First-principles data

Compound & Space group & System & Functional & Remark & Result \\
\hline
C2H5SH adsorbed on bare Rh(111) & - & coverage 1.01 per nm², intact & rev-vdW-DF2 & the same calculation in r2SCAN+rVV10 missed its lab check; at best metastable, as a reacted form is lower in r2SCAN+rVV10 & adsorption energy (negative if bound) -1.57 eV \\
loss of one H atom from adsorbed RuO(OH) to the Ru(10$\bar{1}$5) surface, leaving RuO$_2$* and H* & - & - & rev-vdW-DF2 & this method missed its lab check & activation barrier from the adsorbed reactant 0.78 eV \\
AlN (0001) face with adsorbed fluorine (F/top-layer Al atomic ratio = 0.75) & - & surface Al atom (bonded to 3 N, and to C of the adsorbate; 1.7 Å below the adsorbate-free surface's top heavy atom) beside reacted AlMe2Cl (split into C2H6Al (on Al and F) and Cl (on Al)), coverage 1.00 per nm² & HSE06 ΔSCF on r2SCAN+rVV10 geometries & its lab check passed, but had no case like this; the slab has an unscreened polarization field; the slab's own field lowers the top's lines by roughly 0.55 eV against the substrate's; its calibration, in a metal, may not carry over; other products may be lower & core-level Al 2p3/2 binding energy (from the vacuum level of the adsorbate-free surface, calibrated to one measured line) 80.10 eV \\
amorphous In-Ga-Zn oxide (In:Ga:Zn = 3:1:1) & - & In atom (neighbours O at 2.10, 2.12, 2.28 and 2.30 Å; nearest metal Ga at 3.22 Å; 2.1 Å from the defect) with the most spin in its sphere at an O vacancy (charge +1; the missing O was bonded to 4 In; nearest metals In at 2.1 Å, In at 2.2 Å, In at 2.6 Å, In at 2.6 Å and In at 3.7 Å) & HSE06 on r2SCAN geometries & a learned potential made the glass; the structure isn't a minimum in HSE06; it may ionize in a larger cell; this form is never the stable one in HSE06 & net s spin on the atom (in its PAW sphere) 0.091 electrons; net p spin on the atom (in its PAW sphere) 0.045 electrons; net d spin on the atom (in its PAW sphere) 0.010 electrons \\
SrZn$_5$ intermetallic & P6/mmm & r2SCAN structure & r2SCAN + Boltzmann transport with a constant mean free path & this method missed its lab check & apparent carrier density from the size of the mean Hall coefficient at 295 K 5.14 ×10²² cm⁻³; Hall mobility at 295 K per nm of mean free path 0.982 cm²/(V s) \\
ZnO (wurtzite), Li content 25% and Sc content 25% of cation sites & - & stress-free, one quasi-random Zn24Li12Sc12O48 cell & DFT (r2SCAN) & not checked against measurements & electromechanical coupling kt² 34.7 % \\
V_O defect in amorphous In-Ga-Zn oxide, In/Ga/Zn = 4/2/3 & - & 168-atom sample no. 1, Fermi level at the conduction band minimum, against ½O2 & hybrid DFT (HSE06) & a learned potential made the glass; not checked against measurements & formation energy at the most stable site (charge 0) 2.70 eV \\
Li$_2$RhAl intermetallic & F$\bar{4}$3m & r2SCAN structure & HSE06 + Boltzmann transport with a constant mean free path & not checked against measurements & transverse orbital magnetoresistance Δρ/ρ (averaged over three axes, with field times mean free path at 100 T nm) 0.71 %; transverse orbital magnetoresistance Δρ/ρ (averaged over three axes, with field times mean free path at 1000 T nm) 23 %; longitudinal orbital magnetoresistance Δρ/ρ (averaged over three axes, with field times mean free path at 100 T nm) 0.23 %; longitudinal orbital magnetoresistance Δρ/ρ (averaged over three axes, with field times mean free path at 1000 T nm) 5.3 % \\